When Au_Cu in Cu3Au-type PdCu3 (doped with 16.7% gold) is calculated with PBEsol, the D(E) averaged from about 0.4 eV below to about 0.4 eV above E_F is 0.346 states/eV per atom.